Calculated properties

## Mn11Pd21 [P4/mmm]
r2SCAN with spin-orbit coupling in second variation results
orbital moment of the most magnetic atom in r2SCAN: 0.007 μB

## FeGe2 [I4/mcm]
r2SCAN with spin-orbit coupling in second variation results
orbital moment of the most magnetic atom in r2SCAN: 0.048 μB

## orthorhombic B2CeFe3 [Cmmm]
r2SCAN with spin-orbit coupling in second variation results
orbital moment of the most magnetic atom in r2SCAN: 0.043 μB